Calculated properties

With RPBE, we obtain for P_i in cubic nickel (Ni) (Fm-3m, no. 225) (FM, lowest-energy site, P coordinated by 6 Ni) a QTAIM atomic charge q(P) of -0.07 e, a Bader atomic volume of phosphorus of 11.0 Å3, a P site moment, m(P) of 0.00 Bohr magnetons and a total magnetic moment difference M_defect − M_perfect of -3.3 Bohr magnetons.